DFT results

According to HSE06, Ti$_{4}$Co$_{5}$Ir$_{3}$ in Pm (remark: doubtful: it relaxed to a cell whose proportions differ from the given one's by over 8%) has a volume per atom of 13 Å³ per atom.

At the PBEsol level, CuTaVO$_{6}$ in P1 (remark: not the ground state; doubtful: the cell and its end members may not have kept one structure) shows a mixing enthalpy with respect to P$\bar{1}$ CuV$_{2}$O$_{6}$ and P$\bar{1}$ CuTa$_{2}$O$_{6}$ of 18.96 meV/atom.

At the PBEsol level, a Cr-on-Mo substitution (site 1 of 2) in TaW$_{3}$Mo$_{2}$N$_{6}$ in P3m1 (25% Cr-doped) (remark: doubtful: differences from other cells or methods may come from unequal k-meshes, smearings or other settings) shows a maximum atom-resolved spin moment of 1.523 μB.

At the PBEsol+SOC level, the (0001) face of Fe$_{3}$Ni in R$\bar{3}$m (film thickness 5.7 Å) shows a net spin moment of 2.2 μB/atom.

According to LDA, Pb$_{3}$SnO in Pm$\bar{3}$m (remark: doubtful: it includes the strain energy of another functional's geometry) has a formation energy of -0.4 eV atom⁻¹.

At the PBEsol level, Ta3W3Mo in R3m shows a D(E) averaged from about 0.4 eV below to about 0.4 eV above E$_{F}$ of 0.580 states/eV per atom.

At the LAK level, the (001) face of lithium hexafluorostannate in P4$_{2}$/mnm (film thickness 18.4 Å) shows an electron affinity (EA) of 2.9 eV.

According to PBEsol, ScPdNiGa in F$\bar{4}$3m has a softest optical mode frequency at q = 0 (negative if unstable) of 109.5 cm-1.

According to HSE06, a neutral Ag vacancy defect (site 2 of 2) in BaAg$_{2}$SiSTe$_{3}$ in P1 (vs. pure elements, 32 atoms/cell) (remark: doubtful: it includes the strain energy of another functional's geometry) has a formation energy E$_{f}$ of 0.6 eV.

At the PBEsol level, quaternary Heusler TiFeCoSn shows a softest optical mode frequency at q = 0 (negative if unstable) of 212.2 cm-1.

At the PBEsol level, a B-on-C substitution (next to 3 Hf, 1 Nb and 2 Ta) in Hf$_{3}$Ta$_{4}$NbC$_{8}$ in P2/m (1/16 substitution) shows a D(E) averaged from about 0.4 eV below to about 0.4 eV above E$_{F}$ of 0.269 states/eV per atom.

According to r2SCAN, WTiC2 in P31m has a formation energy of -0.1 eV atom⁻¹.

At the r2SCAN level, SrCa2PdAl3Ge2 in Amm2 shows a mean nearest-neighbour (NN) distance of strontium for a coordination number of 15 of 3.367 angstrom.

At the BLYP level, Y4P4Te3Se in Cm (remark: doubtful: it includes the strain energy of another functional's geometry) shows a formation energy of -1.1 eV atom⁻¹.

At the PBEsol+DMFT level, Mg substituting for Si in C54 TiSi2 in Fddd (1 in 24) shows a largest screened d-shell local moment in the paramagnetic phase of 0.130 μB and a max. d-shell μ$_{inst}$ of 1.658 μB.

According to MACE-MPA-0 (machine-learned potential), a Hg-on-Al substitution in NbPd$_{2}$Al in P4/mmm (1/8 substitution) has a substitutional energy of 2.4 eV.

At the WC level, Cs$_{2}$SnCl$_{4}$I$_{2}$ in I4/mmm shows a computed electronic band gap of 1.5 eV.

At the WC level, Hf$_{2}$PtGa$_{2}$ in C2/m (remark: doubtful: it includes the strain energy of another functional's geometry) shows a formation energy of -0.7 eV atom⁻¹.

According to HSE06, a Sb-on-Ta substitution in B-tantala in C2/c (1/8 substitution) has a substitutional energy of 5.7 eV.

According to r2SCAN, a Ga-on-Si substitution (site 1 of 2) in HfWSi$_{2}$C$_{4}$ in P3m1 (1/8 substitution) has a substitutional energy of 1.3 eV.

At the PBEsol+D3(BJ) level, the (100) face of Au$_{2}$In$_{2}$Bi in Cmc2$_{1}$ (film thickness 8.6 Å) shows an electron work function of 4.2 eV.

At the PBEsol level, Nb$_{6}$Mo$_{5}$Ru in Immm shows a formation energy of -0.2 eV atom⁻¹.

According to vdW-DF-cx, CaZnO$_{2}$ in Pnma (remark: doubtful: it includes the strain energy of another functional's geometry) has a formation energy of -2.4 eV atom⁻¹.

According to r2SCAN-L, La substituting for Sr in SrCuBi in P4/nmm (1 in 8) (remark: doubtful: it includes the strain energy of another functional's geometry) has a substitutional energy of -0.1 eV.